When Mg2CoWO6 (P2_1/c, monoclinic) is calculated with r2SCAN+U, the elastic modulus c44 is 77.6 GPa, the elastic modulus c55 is 86.0 GPa, the elastic modulus c66 is 69.2 GPa, the elastic modulus c15 is 0.7 GPa, the elastic modulus c25 is -4.5 GPa and the elastic modulus c35 is 4.2 GPa.